Simulation summary

Q: What does DFT (PBE) give for SnCO4 in C2/m, #12 (remark: doubtful)?
A: The reciprocal of the direction-averaged inverse hole effective mass is 2.202 m_0.

Q: What does mBJ give for Pb2HfZrO6 in P4/mmm (remark: doubtful)?
A: The reciprocal of the direction-averaged inverse hole effective mass is 0.611 m_0.

Q: What does DFT (PBE) give for CdMgSSe in Cm, #8?
A: The reciprocal of the direction-averaged inverse hole effective mass is 0.519 m_0.

Q: What does DFT (PBEsol) give for alpha-Al2O3 in R-3c, #167 (remark: doubtful)?
A: The reciprocal of the direction-averaged inverse hole effective mass is 1.211 m_0.

Q: What does DFT (LDA) give for WMoS3Te in P3m1, #156 (biaxial ε∥ = +1.5%, (0001) plane) (remark: doubtful: the gap is so narrow that the bands may be inverted)?
A: The reciprocal of the direction-averaged inverse hole effective mass is 0.690 m_0.

Task: estimate the RPBE result for Sn3SiC4 in P-43m, #215 (biaxial ε∥ = -0.5%, (001) plane).
Answer: reciprocal of the direction-averaged inverse hole effective mass 0.502 m_0, elastic strain energy 0.591 meV per atom and half-trace of the in-plane stress tensor (compression negative) -1.248 GPa

Q: What does PBE+D3(BJ) give for SeO2 in Pmc21, #26 (+2% biaxial strain in (001), no Poisson relaxation)?
A: The reciprocal of the direction-averaged inverse hole effective mass is 2.491 m_0, the elastic strain energy is 2.417 meV per atom and the half-trace of the in-plane stress tensor (compression negative) is 1.467 GPa.

Q: What does mBJ give for Hf2ZrTiS8 in P-42m, #111 (external pressure of 5 GPa) (remark: doubtful)?
A: The reciprocal of the direction-averaged inverse hole effective mass is 0.661 m_0.